We ran SG4 on orthorhombic Ag2 Ba1 Pd1 (space group Cmcm) and found that its theoretical band gap is 0.00 eV.
When monoclinic Ag1 O3 S1 (space group P21/m) is calculated with B1WC, the theoretical smallest direct gap is 2.689 eV.
When Y3CoAg2 (space group P4/mmm) is calculated with MACE-MPA-0 (machine-learned potential), the bulk modulus is 69 GPa.
When trigonal Al1 In1 N3 Sc1 (space group P3m1) (-2.4% uniaxial strain along [0001]) is calculated with DFT-r2SCAN, the volume is 13.4 Å³ per atom.
We ran GW (G0W0 from HSE06) on tetragonal C1 Se2 (space group P42/mnm) and found that its theoretical band gap is 4.33 eV.
We ran DFT-r2SCAN on rhombohedral Cd3 Hg2 Te5 (space group R3m) (remark: doubtful: the gap is so narrow that the bands may be inverted) and found that its electron effective mass is 0.03 electron masses.
When pyrochlore Bi2Ir2O7 is calculated with optB86b-vdW, the density of states within about 0.4 eV of the Fermi level is 0.356 states/eV per atom.
We ran r2SCAN+rVV10 on triclinic Br2 I2 O1 W1 (space group P-1) and found that its lattice constant a is 3.785 Å, its lattice constant b is 6.883 Å, its lattice constant c is 7.090 Å, its density is 5.964 g/cm³ and its mean distance to the nearest neighbour is 2.352 Å.
When LaBi2 (space group Cmmm) is calculated with DFT-PBEsol, the formation energy is -0.77 eV per atom.
When monoclinic Cu2SiS3 (space group Cc) is calculated with r2SCAN+D3(BJ)-ATM, the volume is 17.2 Å³ per atom.
We ran MS2 on orthorhombic Cr2 Nb1 O8 Ti1 (space group C222) and found that its density of states within about 0.4 eV of the Fermi level is 0.158 states/eV per atom, its spin polarisation near the Fermi level is 99.99 % and its largest spin moment on one atom is 2.411 μB.
When orthorhombic Cu1 Mo1 (space group Pmma) is calculated with TM, the formation energy is 0.25 eV per atom.
When hexagonal Cr6 Ge6 Ti1 (space group P6/mmm) is calculated with SOGGA, the volume is 13.2 Å³ per atom.
When cubic Lu2 S7 Zr2 (space group Fd-3m) is calculated with mBJ, the theoretical band gap is 1.24 eV.
We ran PET-OMAD-S+D3(BJ) (machine-learned potential) on rhombohedral S6 Sn1 Ti1 Zr1 (space group R-3) (R-3 order with 100% unlike pairs) (remark: doubtful: it relaxed to a cell whose proportions differ from the given one's by over 8%) and found that its volume is 19.6 Å³ per atom.
We ran r2SCAN+rVV10 on monoclinic Hf1 S1 Se7 Sn3 (space group Cm) (+1% uniaxial strain along [010], other dimensions held) and found that its mean distance to the nearest neighbour is 2.671 Å, its shortest distance from Sn to its first shell of neighbours is 2.679 Å and its longest distance from Sn to its first shell of neighbours is 2.765 Å.
When monoclinic Ir1 P1 Sb1 (space group P21/c) (+0.8% biaxial strain in the (001) plane) is calculated with DFT-HSE06 (remark: doubtful), the electron effective mass is 0.41 electron masses.
We ran optB86b-vdW on Ag4Bi (space group C2/m) and found that its density of states within about 0.2 eV of the Fermi level is 0.262 states/eV per atom.
We ran DFT-PBEsol on trigonal Al2 O9 Sr3 Ti1 (space group P-3m1) and found that its density of states within about 0.4 eV of the Fermi level is 0.556 states/eV per atom.
When RaIrNiSe6 (space group P-6m2) is calculated with PET-MAD-S 1.6 (machine-learned potential) (remark: doubtful: it relaxed to a cell whose proportions differ from the given one's by over 8%), the volume is 26.0 Å³ per atom.
When tetragonal C4H12Cl2CoN20 (space group P4nc) (at 8 GPa) is calculated with DFT-HSE06, the electron effective mass is 2.64 electron masses.
We ran r2SCAN+D4 on monoclinic Al2 Cu1 I1 S3 (space group Cm) and found that its volume is 22.0 Å³ per atom.
When tetragonal Mg1 Ni5 Sn1 (space group P4/mmm) is calculated with DFT-PBEsol, the density of states within about 0.2 eV of the Fermi level is 1.233 states/eV per atom, the shear modulus (Hill average) is 43.82 GPa, the Young's modulus (Hill average) is 119.5 GPa, the elastic constant C11 is 162.3 GPa, the elastic constant C12 is 146.1 GPa and the elastic constant C13 is 121.4 GPa.
We ran TM on tetragonal Co8 Ni1 (space group I4/mmm) and found that its theoretical band gap is 0.00 eV.
We ran DFT-PBEsol on orthorhombic Cd2 Pb3 S3 Se2 (space group Imm2) and found that its density is 7.496 g/cm³, its mean distance to the nearest neighbour is 2.798 Å, its lattice constant a is 4.072 Å, its lattice constant b is 5.877 Å, its lattice constant c is 20.37 Å and its mean distance from the Cd site to its 6 nearest neighbours is 2.836 Å.
When Pb5HgO6 (space group C2/m) is calculated with MACE-MPA-0 (machine-learned potential), the lowest optical phonon at the zone centre (negative if imaginary) is -189.6 cm⁻¹.
When tetragonal Ag2 Co2 Ru1 (space group I4mm) is calculated with DFT-HSE06, the density of states within about 0.2 eV of the Fermi level is 0.262 states/eV per atom, the spin polarisation near the Fermi level is -9.76 % and the largest spin moment on one atom is 2.106 μB.
When monoclinic Ag1 Au1 Cl4 (space group C2/m) is calculated with r2SCAN+D3(BJ) (remark: doubtful), the electron effective mass is 2.07 electron masses.
When Cu5HF4 (space group R-3m) is calculated with RPA@r2SCAN, the formation energy is -0.76 eV per atom.
When Ni3Al (space group I4/mmm) is calculated with PET-OMat-S (machine-learned potential), the elastic constant C44 is 125.0 GPa, the Poisson's ratio (Hill average) is 0.322, the longitudinal speed of sound in a polycrystal is 6.111 km/s, the transverse speed of sound in a polycrystal is 3.133 km/s and the elastic Debye temperature is 465.9 K. Experiment gives Ni3Al (L1_2, Pm-3m) a Poisson's ratio of 0.3. Experiment gives Ni3Al (Pm-3m) a Debye temperature of 391 K (calorimetric, specific heat).
We ran rev-vdW-DF2 on trigonal As1 I1 Te1 (space group P3m1) and found that its elastic constant C33 is 28.60 GPa, its elastic constant C44 is 11.80 GPa, its Poisson's ratio (Hill average) is 0.242 and its hole mass (harmonic mean over directions) is 0.434 m_e.
When Sb2Al3PAs4 (space group Imm2) is calculated with WC, the density of states within about 0.2 eV of the Fermi level is 0.348 states/eV per atom.